First-principles data

Task: estimate the DLPNO-CCSD(T)/CBS//B3LYP-D4 plus ωB97M-V/SMD solvation result for the reaction in water of the OH⁻ anion with the silicon nitride model compound Si(NH2)3-NH2 to break the Si–N bond (1 further explicit water, etchant at 1 mol/L, associative path) (remark: this method missed its lab check; the change with temperature is unreliable; with so few waters the barrier may be far off; ωB97M-V's Si-N barriers are far below those from measured etch rates).
Answer: lg(k/s⁻¹) per bond from Eyring theory at 80 °C and c(etchant) = 1 mol/L 2.3

Q: What does HSE06 give for the In-N pair (In_Hf–N_O) in monoclinic hafnium oxide in P21/c, No. 14 (charge +3, spin 1/2, on the O site with 3 Hf at a mean 2.08 Å, about C1 symmetry, nucleus: Hf with 7 O at 2.03 to 2.31 Å, 3.1 Å from the atom with the most spin)?
A: The net unpaired spin inside the atomic Voronoi polyhedron is 0.009 electrons, the Ns↑ − Ns↓ in the atom's PAW sphere is 0.001 electrons, the p contribution to the site's PAW-sphere spin magnetisation is 0.001 electrons and the d contribution to the site's PAW-sphere spin magnetisation is 0.006 electrons.

Q: What does PBEsol give for substitutional Y on the Pt site at the 1/2⟨110⟩ 60° dislocation in Pt (platinum) in Fm-3m, No. 225 (Burgers vector 1/2⟨110⟩, line along ⟨110⟩, glide plane (111), one defect per 8.3 Å of line)?
A: The nearest-neighbor distance of Y at the dislocation core is 2.78 angstrom, the q_Löwdin(Y) at the dislocation core is -0.10 e, the distance of the lowest-energy site from the dislocation core centre is 2.5 angstrom and the excess Voronoi volume of its most stable site in the clean dislocation core is 7.4 %.

Q: What does LAK with a full core hole on r2SCAN geometries give for an O atom (neighbours Zn at 1.83 Å (which has 3 O), Zn at 1.90 Å (4 O), Zn at 1.98 Å (4 O); 2.98 Å from the defect) at an O vacancy (charge +2; the missing O was bonded to 4 Zn; nearest metals Zn at 1.9 Å, Zn at 2.1 Å, Zn at 2.4 Å, Zn at 3.0 Å and Zn at 3.3 Å) in amorphous GaZnO_x (Ga/Zn = 1/2) (remark: such values missed their lab check; a learned potential made the glass)?
A: The ΔE_onset (O K-edge XAS, relative to the same atom without the defect) is -0.58 eV and the O K-edge absorption centroid shift relative to the same atom without the defect is -0.06 eV.

Q: What does rev-vdW-DF2 give for the elementary step cyclo[CH(SiH)CHCHCHCH]* → cyclo[CH(Si)CHCHCHCH]* + H* on the Si/Ti-terminated Ti5Si3(0001) surface (remark: the program warned about an electronic state; the barrier may be too low, as DFT didn't follow the whole path; the barrier may be far too high, as the path may not begin at the reactant's lowest pose)?
A: The TS Si···H distance (bond cleavage) is 2.37 angstrom, the ν‡ (magnitude of the imaginary frequency, fixed slab) is 124 cm^-1 and the zero-point energy contribution to the forward activation barrier is -0.06 eV.

Q: What does HSE06 on r2SCAN geometries give for AlN (P63mc) with Sn on 6.25% of the Al sites (3.0×10²¹ cm⁻³) (periodic array of neutral dopants, at the undoped r2SCAN lattice, no spin-orbit coupling) (remark: not checked against measurements; one dopant per cell can't show mixed charge states)?
A: The host-band free-carrier count per dopant is 0.00.

Q: What does rev-vdW-DF2 with HSE06 band edges give for an Er dopant on a Ga site (Er_Ga) in ordered Ga0.875Al0.125As in F-43m, No. 216 (an ordered alloy, on the 24g site with 4 As neighbours at a mean 2.46 Å, with the pure elements as reservoirs) (remark: the guest's 4f shell is frozen; not checked against measurements)?
A: The ΔHf (EF = E_VBM + Eg/2) is -0.07 eV and the most stable charge state with the Fermi level at midgap is 0.00 e.

Task: estimate the harmonic transition-state theory on optB88-vdW//rev-vdW-DF2 result for the reaction ScCp2Cl* → Sc(cyclo[CCHCHCHCH])CpCl* + H* on Al/Sc-terminated Al3Sc(111) precovered with 2.5 (Cp) per nm² (2.03 nm² cell) (remark: the same calculation in rev-vdW-DF2 missed its lab check on clean surfaces' barriers; the surface itself rearranges; any barrier to entering the layer is left out; may be too fast, as any rise to the separated fragments isn't counted).
Answer: log10(reaction probability per collision from the gas) at 300 °C, site blocking by the layer ignored -4.4

Task: estimate the DD-PBE0 on HSE06 geometries result for the Fe-S pair (Fe_Ga–S_N) in wurtzite gallium nitride in P63mc, No. 186 (charge 0, spin 2, about Cs symmetry, nucleus: Ga with 4 N at 1.90 to 1.97 Å, 3.27 Å from the atom with the most spin, mean of 2 alike).
Answer: ⁶⁹Ga quadrupolar coupling constant CQ -13.9 MHz and net unpaired spin inside the atomic Voronoi polyhedron 0.006 electrons

Q: What does PBEsol ΔSCF on r2SCAN+rVV10 geometries give for a Co atom (bonded to 5 C, and to Si of the surface; one of 2 alike) of intact adsorbed dicobalt hexacarbonyl tert-butylacetylene on bare C54-TiSi2(001) (coverage 0.64 per nm²) (remark: its lab check passed, but had no case like this; the thin slab distorts; the surface is metastable, as it has a lower form; partly dissociated, with a bond stretched by over 18%; its calibration, in a metal, may not carry over; less sure for a transition metal in a compound)?
A: The Co 2p3/2 core-level binding energy relative to EF (calibrated against one experimental peak) is 779.27 eV.

Q: What does BEEF-vdW on rev-vdW-DF2 geometries give for an ordered monolayer of the phosphonic acid C6H6F9O3P (R-PO(OH)2 → RPO3H* + H*, R = 1H,1H,2H,2H-perfluorohexyl, H* on a surface anion) on rutile TiO2, clean (110) surface (3.49 molecules per nm², 2 per cell) (remark: not checked against measurements; sensitive to the slab's thickness; protons moved, so the layer isn't quite the equation's product)?
A: The reaction energy per molecule relative to the uncoated surface and gas-phase molecules (negative = favorable) is -2.09 eV.

Q: What does harmonic transition-state theory on r2SCAN+rVV10//rev-vdW-DF2 give for the reaction Ru(acac)3* → Ru(acac)2* + acac* on Ru(0001) precovered with 3.1 C2H5 per nm² (1.59 nm² cell, acac: acetylacetonate) (remark: the same calculation in rev-vdW-DF2 missed its lab check on clean surfaces' barriers; a lower path may have been missed; any barrier to entering the layer is left out; only an estimate, as no saddle converged; may be too fast, as any rise to the separated fragments isn't counted)?
A: The log10(reaction probability per collision from the gas) at 300 °C, site blocking by the layer ignored is 0.0.

Q: What does HSE06 give for the Hf-N pair (Hf_Al–N_O) in θ-alumina in C2/m, No. 12 (in its lowest form at each charge) (remark: the supercell may bias an open shell's anisotropy; not checked against measurements)?
A: The CTL (-1/-2) referenced to the valence band edge, cell volume changed hydrostatically by -1.5% is 6.322 eV, the CTL (-1/-2) referenced to the valence band edge, cell volume changed hydrostatically by +1.5% is 6.249 eV, the (-1/-2) charge transition level above the VBM at -2% biaxial strain in the (001) plane is 6.317 eV, the (-1/-2) charge transition level above the VBM at +2% biaxial strain in the (001) plane is 6.242 eV, the Fermi level above EV at which the stable charge state changes between -1 and -2, at -1% strain under uniaxial stress along [100] is 6.315 eV and the Fermi level above EV at which the stable charge state changes between -1 and -2, at +1% strain under uniaxial stress along [100] is 6.260 eV.

Task: estimate the rev-vdW-DF2//r2SCAN+rVV10 result for the reaction Si-H* + LaCp3 → Si-La(C5H5)2* + CpH (ligand exchange on a hydrogen-ended surface) on H-terminated Si(100)-(2×1) with one H per dimer atom (1.18 nm² cell) (remark: not checked against measurements).
Answer: E(TS) − E(adsorbed reactants) 0.99 eV, transition-state energy relative to the separated reactants 0.23 eV, ΔE‡_rev (adsorbed products → TS) 0.02 eV and overall energy barrier including desorption (largest rise from any state to a subsequent one) 1.70 eV

Task: estimate the r2SCAN on HSE06 geometries result for the Al-Ge pair (Al_Zr–Ge_Zr) in monoclinic zirconia in P21/c, No. 14 (charge 0, spin 1/2, about C1 symmetry, nucleus: O with 1 Al at 1.88 Å and 2 Zr at 2.02 to 2.15 Å, 2.61 Å from the atom with the most spin) (remark: a lower, rearranged state exists; in a test radical the isotropic part was over 25% off the all-electron value).
Answer: isotropic hyperfine parameter a for ¹⁷O -3.04 MHz and axial component of the ¹⁷O hyperfine tensor, (A∥ − A_iso)/2 -3.98 MHz

Q: What does optB86b-vdW on r2SCAN geometries give for Ge diffusing by the vacancy mechanism in AuAl2 (purple plague) in Fm-3m, No. 225 (on Al's site, paired with a vacancy of Al, rich limits set by the pure elements or spontaneous vacancies, ignoring other compounds) (remark: the same calculation in r2SCAN missed its lab check; diffusion in real samples may be far faster)?
A: The activation energy of diffusion with equilibrium vacancies, Au-rich is 1.74 eV and the activation energy of diffusion with equilibrium vacancies, Al-rich is 2.40 eV.

Q: What does harmonic transition-state theory on RPBE//rev-vdW-DF2 give for Ir(CH2CH)(C2H4)(ads) → Ir(CH2CH)(ads) + C2H4(ads) on Ir(100) (remark: the saddle is mainly another motion than the bond's breaking)?
A: The log10 of the rate constant of the forward reaction in s⁻¹ at 200 °C is 2.2, the log10 of the rate constant of the forward reaction in s⁻¹ at 300 °C is 3.9, the log10 of the rate constant of the forward reaction in s⁻¹ at 400 °C is 5.1 and the log10(k_rev/s⁻¹) at 300 °C, per site at unit coverages is 7.4.

Task: estimate the LAK on r2SCAN geometries result for an O atom (bonded to 3 In and 1 Zn; 3.42 Å from the defect) at interstitial H (charge +1; as a hydroxyl; nearest metals Zn at 2.5 Å, In at 2.6 Å, In at 2.7 Å, In at 3.1 Å and Zn at 3.1 Å) in amorphous InZnO_x (In/Zn = 2/1) (remark: such values missed their lab check; a learned potential made the glass; includes a lasting rearrangement of the glass).
Answer: nuclear quadrupole coupling constant C_Q of ¹⁷O -2.65 MHz

Task: estimate the harmonic transition-state theory on optB88-vdW//rev-vdW-DF2 result for O loss from MoO2Br2* to give MoOBr2* and O* on the Si-terminated (112) facet of tetragonal-phase MoSi2 already covered by 12.1 O adatoms per nm² (1.24 nm² cell) (remark: the same calculation in rev-vdW-DF2 missed its lab check on clean surfaces' barriers; the layer has a lower arrangement that the search missed; the surface itself rearranges; may include a further rebuilding of the surface; any barrier to entering the layer is left out; only an estimate, as no saddle converged; may be too fast, as any rise to the separated fragments isn't counted).
Answer: log10(reaction probability per collision from the gas) at 300 °C, site blocking by the layer ignored 0.0

Q: What does harmonic transition-state theory on optB88-vdW//rev-vdW-DF2 give for the dissociation of adsorbed Si3H8 into adsorbed SiH3SiH2SiH2 and adsorbed H on the Si-terminated (011) surface of PtSi (b < a < c setting) precovered with 5.1 F per nm² (1.58 nm² cell) (remark: the same calculation in rev-vdW-DF2 missed its lab check on clean surfaces' barriers; it may split as it lands)?
A: The log10 of the rate constant of the forward reaction in s⁻¹ at 200 °C is 7.1, the log10 of the rate constant of the forward reaction in s⁻¹ at 300 °C is 8.0 and the log10 of the rate constant of the forward reaction in s⁻¹ at 400 °C is 8.5.

Q: What does r2SCAN with semicore states give for a Ga atom (bonded to 4 O at 1.81 to 1.87 Å) (the 4th highest in coupling of 4 such) in amorphous Ga-Zn oxide (Ga:Zn = 2:1) (defect-free, quenched sample 6) (remark: such values missed their lab check; a learned potential made the glass)?
A: The NQCC C_Q for Ga-71 is -16.4 MHz.

Q: What does r2SCAN give for an In atom (bonded to 5 O; 2.57 Å from the defect) at an O vacancy (charge +2; the missing O was bonded to 2 In and 1 Zn; nearest metals Zn at 1.7 Å, In at 2.5 Å, In at 2.6 Å, In at 3.4 Å and In at 3.5 Å) in amorphous oxide with a metal composition of In:Ga:Zn = 10:1:1 (remark: not checked against measurements; a learned potential made the glass; without the cell's charged background, about 0.2 eV higher per unit of positive charge; with the core hole its sign may differ)?
A: The initial-state In 1s binding energy relative to the average for indium in the defect-free film is -0.03 eV and the initial-state In 1s core-level shift (CLS) from the same atom's binding energy in the pristine structure is -0.11 eV.

Task: estimate the r2SCAN + defect scattering theory result for the O-vacancy pair (O_i–V_Ca) in CaSi2 (calcium disilicide) in R-3m, No. 166 (in a hole beside the vacant site) (remark: not checked against measurements; probably only metastable against splitting into two defects).
Answer: direction-averaged residual resistivity per atomic percent in the dilute limit 71.5 μΩ cm per at.%, specific residual resistivity along the a axis (dilute limit) 60.3 μΩ cm per at.% and specific residual resistivity along the c axis (dilute limit) 93.8 μΩ cm per at.%

Q: What does r2SCAN give for the As-N pair (As_Ge–N_O) in tetragonal germanium dioxide (in its lowest form at each charge) (remark: the supercell may bias an open shell's anisotropy; not checked against measurements)?
A: The lowest principal value of the elastic dipole tensor for q = +1, EF = E_VBM (positive = expansive) is -1.5 eV, the median eigenvalue of Pij for q = +1 and EF = Ev (positive = lattice expansion) is 2.1 eV and the P_max(q = +1, EF = E_VBM), largest eigenvalue of the elastic dipole tensor (positive = expansion) is 5.1 eV.

Q: What does r2SCAN with semicore states give for an In atom (bonded to 6 O at 2.09 to 2.27 Å) in amorphous In-Ga-Zn oxide (In:Ga:Zn = 4:1:1) (defect-free, quenched sample 6) (remark: such values missed their lab check, which had only other elements; a learned potential made the glass)?
A: The quadrupole coupling constant C_Q of ¹¹⁵In is 158 MHz.

Q: What does PBEsol give for diffusion of the Ti vacancy along the Σ5 (210)[001] symmetric tilt grain boundary in rock-salt TiN (remark: not checked against measurements)?
A: The defect segregation energy, E_seg, from the TiN bulk to the boundary (negative for attraction) is -0.31 eV.

Q: What does harmonic transition-state theory on RPBE//rev-vdW-DF2 give for the reaction MoO2I2* → MoO2I* + I* on Mo(321) precovered with 10.8 H per nm² (1.11 nm² cell) (remark: the layer rearranges into a higher form than its reference, and a lower one may exist; may be too fast, as any rise to the separated fragments isn't counted)?
A: The log10(reaction probability per collision from the gas) at 300 °C, site blocking by the layer ignored is 0.0.

Q: What does r2SCAN with semicore states give for an O atom (bonded to 1 In, 1 Ga and 1 Zn at 1.93 to 2.10 Å) in amorphous In-Ga-Zn oxide (In:Ga:Zn = 2:1:2) (defect-free, quenched sample 7) (remark: such values missed their lab check; a learned potential made the glass)?
A: The nuclear quadrupole coupling constant C_Q of ¹⁷O is 3.11 MHz.

Q: What does HSE06 (relaxed in HSE06) give for O at an interstitial site in amorphous In-Ga-Zn oxide (In:Ga:Zn = 1:2:1 at. ratio) (at a site where it rests at charge 0 as a peroxide ion, with O bonded to Ga at 1.91 Å, Zn at 1.94 Å, and O bonded to Ga at 1.87 Å, Fermi level at the conduction band minimum, against ½O2) (remark: a learned potential made the glass; not checked against measurements, and a related check on crystals missed; one site in one model; includes a lasting rearrangement of the glass)?
A: The formation energy in charge state -2 is -1.49 eV.

Task: estimate the HISS result for interstitial H in amorphous In-Si oxide (In:Si = 14:1) (152-atom sample no. 5) (remark: a learned potential made the glass; not checked against measurements).
Answer: energy below the CB edge at which the formation energies of the most stable +1 site and the most stable -1 site cross (hydride only for charge -1) -1.18 eV and energy of the conduction band minimum relative to the (+1/-1) transition level, between each charge state's most favourable site -0.83 eV

Task: estimate the r2SCAN result for B diffusion along the coincidence-site-lattice interface between Rh(111) and Ta-terminated WC-structured TaN(0001) (matched at 16:13 surface cells, rotated by 13.9°, TaN strained by 1.5% and 1.5%) (remark: this method missed its lab check; an idealized interface).
Answer: relative energy of substitutional B, referenced to the most stable B state there 0.90 eV and energy of B in the interstitial position above its ground-state configuration there 0.00 eV

Q: What does r2SCAN give for migration of the Zn_Y–V_Y pair in cubic yttrium oxide (path: the lowest for long-range travel, charge -4) (remark: the pair may not be bound; a rival form or path lies close; not checked against measurements)?
A: The migration barrier at a hydrostatic volumetric strain of +1.5% is 2.503 eV, the migration energy at -2% biaxial strain in the (001) plane for the most favorable orientation is 1.920 eV, the migration energy at +2% biaxial strain in the (001) plane for the most favorable orientation is 2.347 eV, the lowest migration barrier over all orientations with uniaxial stress along [110] giving -1% strain is 2.338 eV and the lowest migration barrier over all orientations with uniaxial stress along [110] giving +1% strain is 2.397 eV.